Calculated properties

crystal  symmetry  case  method  remark  result  experiment
ordered CdS0.25Se0.25Te0.5  R3m  (11-20)-oriented surface, t_film = 4.4 Å  r²SCAN  -  computed minimum direct band gap 2.367 eV  -
ordered W0.5Mo0.5Te2  Pmmn  atomically thin sheet, 1-layer  GGA-PBE  -  electron affinity χ 3.06 eV  -
Co2PdNi  Pmmm  (110) surface, 8.3 Å film  GGA-PBE  -  computed band gap Eg 0.00 eV  -
aluminum antimonide  -  -  HSE06@PBE  -  computed largest energy gap near the Fermi level 1.805 eV; computed gap between the highest occupied and lowest unoccupied levels 1.805 eV  band gap = 1.6 eV (zincblende, 0 K)
CoNi3B2  Fmm2  Cu substituting for Ni (next to 4 B, 3 Co and 8 Ni), 16.7% Cu  GGA-PBEsol  -  DOS within ~0.4 eV of EF 0.705 states/eV per atom; spin polarisation in the vicinity of the Fermi level -7.49 %; maximum site-projected spin moment 0.382 μB  -
LiF2H  R-3m  neutral vacancy on the F sublattice, biaxially strained by -2% in the (0001) plane (ordered-cell indices), supercell of 32 atoms  GGA-PBE  doubtful  maximum site-projected spin moment 0.314 μB  -
Sr2ZrRuO6  P4/mmm  -  GGA-PBEsol  doubtful  DOS within ~0.4 eV of EF 0.364 states/eV per atom  -
Ni3Al5  C2/m  Ga replacing Al (next to 7 Al and 5 Ni), substitution level 1/20  GGA-PBEsol  -  substitutional energy 0.19 eV  -
ordered Cs0.5Rb0.5Sb2S4  P1  -  GGA-PBE  -  average nearest-neighbor distance around Rb (CN = 9) 3.636 angstrom  -
beta-Si3N4  P63/m  -  GGA-PBEsol  -  computed band gap Eg 4.18 eV  Si3N4 (amorphous): band gap = 5.0 eV (approximate value)
Hf3SSe2Te3  P3m1  Cl replacing Te (site 2 of 3), 16.7% Cl doping  rev-vdW-DF2  -  DOS within ~0.4 eV of EF 0.311 states/eV per atom  -
rhombohedral indium(III) oxide  -  (0001)-oriented surface, t_film = 7.3 Å  TPSS  -  electron affinity χ 4.74 eV  In2O3 (Ia-3): electron affinity = 4.45 eV